DFT results

Task: estimate the DFT-PBEsol result for rhombohedral KN3 [R-3m].
Answer: static dielectric constant 4.4
When KN3 (I4/mcm) is measured, the static permittivity is 6.9.